DFT (PBEsol) run on AlIn5N3P3 (P3m1, trigonal) finished: ΘD (elastic) = 332.2 K
DFT (r2SCAN) run on PdTa (P4/mmm, tetragonal) finished: ΘD (elastic) = 304.3 K
SevenNet-0 (machine-learned potential) run on Al2GaIn3Sb6 (Pmm2, orthorhombic) finished: ΘD (elastic) = 170.1 K
EAM (force field) run on Ag2Ti (P6/mmm, hexagonal) finished: ΘD (elastic) = 251.9 K
MACE-MPA-0 (machine-learned potential) run on VNbCuO6 (P1, triclinic) finished: ΘD (elastic) = 319.0 K
hybrid DFT (HSE06) run on PtPdPb (C2/m) finished: ΘD (elastic) = 176.1 K
MACE-MPA-0+D3(BJ) (machine-learned potential) run on CsRbCdZn2O4 (Cm) finished: ΘD (elastic) = 190.3 K
BEEF-vdW run on MgRb2O2 (Ibam, orthorhombic) finished: ΘD (elastic) = 212.3 K
DFT (PBEsol) run on Ca6SiGeO2 (Fm-3m) finished: ΘD (elastic) = 503.8 K
hybrid DFT (HSE06) run on ZnNb (P4/mmm, tetragonal) finished: ΘD (elastic) = 400.8 K
DFT (PBEsol) run on GaCdCaSr (F-43m, cubic) finished: ΘD (elastic) = 228.9 K
DFT (PBEsol) run on InAuLaCa (F-43m, cubic) finished: ΘD (elastic) = 178.2 K
DFT (PBEsol) run on NbTaHf2C4 (Cmmm, orthorhombic) finished: ΘD (elastic) = 610.8 K
DFT (PBEsol) run on LaLiSTe (R-3m) finished: ΘD (elastic) = 229.1 K
hybrid DFT (HSE06) run on ZnAg2Au (P4/mmm, tetragonal) finished: ΘD (elastic) = 213.5 K
DFT (PBEsol) run on GaCd2LiS4 (I-42m, tetragonal) finished: ΘD (elastic) = 259.7 K